We ran LAK on r2SCAN geometries on a Ga atom (bonded to 4 O; 3.71 Å from the defect) at an O vacancy holding one H (charge -1; as H on metal; the missing O was bonded to 3 Ga; nearest metals Ga at 1.9 Å, Ga at 2.0 Å, Ga at 2.6 Å, Ga at 3.2 Å and Ga at 3.4 Å) in a-In-Ga-O (cation ratio In:Ga = 1:5) (remark: such values missed their lab check; a learned potential made the glass; metals trap two of the electrons, and in HSE06 such forms are almost never as stable as charge +1) and found that its quadrupole interaction constant C_Q of the ⁷¹Ga nucleus is -15.7 MHz.